Calculated properties

Crystal	Space group	Functional	Remark	Result
NiSn	Pm-3m	DFT (PBEsol)	-	mean density of states in a window of roughly ±0.2 eV centred on E_F 0.554 states/eV per atom; ⟨v_F⟩ 6.024 10⁵ m/s
Cs2ZnF5	P4/mmm	MS-PBEl	doubtful: the average over energy may be far from the value at the Fermi level itself, and can even change the other way	mean density of states in a window of roughly ±0.2 eV centred on E_F 0.887 states/eV per atom